First-principles data

Calculations on ZrNbCN in P4/mmm with r2SCAN meta-GGA yield a crystal density of 7.456 g/cc, a mean nearest-neighbor separation of 2.259 Å, a lattice parameter a of 3.194 Å, a cell length c of 4.587 Å and a mean distance between the zirconium site and the 6 closest atoms of 2.270 Å.
With DFT-LDA, we obtain for SnF4 in I4/mmm (+1.6% (001) biaxial strain, out-of-plane dimension fixed) an electron effective mass m* of 0.55 mₑ.
With DFT (PBEsol), we obtain for Ta2C in R-3m a crystal density of 15.10 g/cc, a mean nearest-neighbor separation of 2.165 Å, a lattice parameter a of 3.095 Å, a cell length c of 14.87 Å and a mean distance between the tantalum site and the 3 closest atoms of 2.165 Å. Experimentally, Ta2C (phase not stated) has a density of 15.1 g/cm³ (298 K, specific gravity relative to water).
Calculations on ZrO2 in P42/nmc (+1% uniaxial strain along [110], other dimensions held) with r2SCAN meta-GGA yield a calculated band gap of 4.46 eV. Measurements on unstrained ZrO2 (tetragonal, P42/nmc) find a band gap of 5.8 eV.